Simulation summary

compound & symmetry & theory & remark & net moment [μB per atom] \\
\hline
Gd3La13O23 & P3m1 & DFT (r2SCAN) & the magnetic order is undecided & 0.18 \\
NbHfSe4 & P3m1 & r²SCAN+rVV10 & the magnetic order is undecided & 0.15 \\